## Co5Ru4 (space group I4/mmm), on the lattice of Co5Pt4
WC results
electronic DOS in a window of about ±0.2 eV centered on the Fermi energy: 1.720 states/eV per atom
spin polarisation of the electronic states near the Fermi level: -14.07 %
highest spin moment of any atom: 1.466 μ_B

## LiAg2BiCl6 (space group R3)
HSE results
calculated electronic band gap: 4.34 eV

## Bi2Te3 (space group P-3m1)
r²SCAN+D3(BJ) results
hole eff. mass (directional harmonic avg.): 0.319 mₑ
observed: Bi2Te3 (R-3m): hole mass 0.2 m_e (300 K)

## Bi$_{2}$Cl$_{8}$Hg$_{3}$S$_{2}$ (space group C2/m, no. 12), (100)-plane biaxial strain: -0.8%
PET-MAD-S 1.6+D3(BJ) (machine-learned potential) results
strain-induced change in total energy: 0.502 meV atom⁻¹
average in-plane stress (tensile positive): -0.384 GPa

## CrPt$_{6}$Sn intermetallic (space group P4/mmm, no. 123), lattice parameters set to CrRh$_{6}$Sn values
BLYP+SOC results
electronic DOS in a window of about ±0.2 eV centered on the Fermi energy: 0.857 states/eV per atom
highest spin moment of any atom: 2.515 μ_B
maximum absolute local orbital moment: 0.142 μ_B

## C6H4BBrO2 (space group C2/c), -2.25% biaxial strain in the (001) plane, other dimensions held
rVV10 results
CBM effective mass: 1.34 mₑ

## Cu$_{2}$GeSTe$_{3}$Zn (space group Amm2, no. 38)
HSE results
electronic DOS in a window of about ±0.4 eV centered on the Fermi energy: 0.202 states/eV per atom

## C$_{2}$Si$_{2}$U$_{3}$ (space group I4/mmm, no. 139)
HSE results
remark: doubtful: it relaxed to a cell whose proportions differ from the given one's by over 8%
formation enthalpy: -0.54 eV atom⁻¹